formula  space group  case  theory  remark  result
InGaZnO4  P2/m  vacancy of Zn next to interstitial H, with its cations ordered, net spin 1 μB at charge +2 and 0 μB at charge +1  HISS  the carrier changes its orbital on the way; such barriers missed their lab check, and real ones can be far lower  classical electron-capture energy barrier from the crossing of the configuration-coordinate curves, initial charge +2 0.61 eV; Marcus-theory energy barrier to electron capture, initial charge +2 0.73 eV; hole capture barrier from Marcus theory (initial charge state +1) 0.04 eV
gas-phase dissociative ionization e⁻ + MoO2Cl2(OMe2) → MoO2Cl2⁺ + Me2O + 2 e⁻  -  -  ωB97M-V//ωB97X-D3(BJ)  not checked against measurements  thermodynamic threshold energy at 0 K 12.15 eV
gaseous PH2(OiPr)  -  name: isopropoxyphosphine  ωB97X-D3(BJ)  -  zero-point energy EZP 3.195 eV
alpha-aluminum(III) oxide  -  Na substituting for Al  r2SCAN with HSE06 band edges  a further charge may be stable  maximum stable charge state, q_max 0.00 e; lowest thermodynamically stable charge state -2 e
cation-codoped polar orthorhombic Hf0.5Zr0.5O2 containing Y (12.5% of cation sites) and W (6.25% of cation sites)  -  stress-free, one quasi-random Hf13Zr13Y4W2O64 cell, single domain, axis 1 the long one and 3 along the polarization as counted from fluorite  PBEsol  not checked against measurements  elastic stiffness coefficient c44 (Voigt notation) 78 GPa; elastic stiffness coefficient c55 (Voigt notation) 72 GPa; elastic stiffness coefficient c66 (Voigt notation) 107 GPa
low-density non-crystalline SiO2  -  one CO2 molecule, at one cell's lowest site, centred 3 Å from the nearest atom of the undisturbed glass, closest contact C to O 3.01 Å, at rest  r2SCAN+rVV10  the glass is a bond-switching model  net AIM charge on the molecule -0.01 e; largest bond distance within the molecule 1.168 Å; max. atomic displ. (host atoms) 0.05 Å; glass strain energy 0.01 eV
Zn2SnO4  P4122  C on Zn's site, on the 4a site with 6 O neighbours at a mean 2.13 Å  HSE06  -  minimum C–O interatomic distance in charge state +2 1.28 Å; magnitude of the C displacement from its lattice site for defect charge +2 1.00 Å
Ti(OiPr)4 adsorbed on bare cubic TaN(100), distorted  -  coverage 0.65 per nm², intact  vdW-DF2  the same calculation in r2SCAN+rVV10 missed its lab check; the clean slab has a lower form in this method; the thin slab distorts; the surface is metastable, as it has a lower form  E_slab+ads − E_slab − E_ads,free -3.70 eV
hydroxylated monoclinic HfO2(-111), with 2.3 terminal OH and 2.3 bridging OH per nm²  -  O atom (bonded to C, and to Hf of the surface) of intact adsorbed CF3COOH, coverage 0.76 per nm²  r2SCAN ΔSCF on r2SCAN+rVV10 geometries  its lab check passed, but had no case like this; at best metastable, as a reacted form is lower; a bond of the surface opens  EB(O 1s) (adsorbate-free surface E_vac = 0, calibrated to one experimental line) 536.31 eV; oxygen 1s core-electron binding energy shift (ΔCEBE) from the same level in the substrate 1.11 eV; initial-state contribution to the substrate-referenced oxygen 1s binding-energy shift 0.04 eV; core-hole screening contribution to the O 1s BE shift relative to the substrate signal 1.07 eV
amorphous indium gallium zinc oxide with an atomic ratio of In:Ga:Zn = 4:1:1  -  In atom (bonded to 6 O at 2.06 to 2.41 Å), defect-free, quenched sample 1  r2SCAN with semicore states  such values missed their lab check, which had only other elements; a learned potential made the glass  C_Q (e²qQ/h) of ¹¹⁵In 337 MHz
hexagonal gallium mononitride  -  P–vacancy complex (P_N–V_N), charge -1  r2SCAN  such values missed their lab check  initial-state N 1s core-level shift (CLS) in binding energy vs. pristine bulk, mean over 4 atoms 2.9 Å from the defect centre -0.59 eV; initial-state N 1s core-level shift (CLS) in binding energy vs. pristine bulk, mean over 2 atoms 3.4 Å from the defect centre -0.20 eV; initial-state N 1s core-level binding energy shift relative to the pristine crystal for an atom 4.1 Å from the defect center -0.72 eV; initial-state N 1s core-level shift (CLS) in binding energy vs. pristine bulk, mean over 2 atoms 4.2 Å from the defect centre -0.53 eV; initial-state N 1s core-level shift (CLS) in binding energy vs. pristine bulk, mean over 2 atoms 4.4 Å from the defect centre -0.27 eV
clean (110) surface of molybdenum  -  MoO2Cl2 adsorbed on a full inhibitor layer of diethyl sulfide (bound by Et2S → C2H5S* + C2H5*; 2.6 per nm²), 1.54 nm² cell  rev-vdW-DF2//r2SCAN+rVV10  not checked against measurements; the inhibitors move aside, over an unknown barrier  molecular adsorption energy (negative if bound) -3.47 eV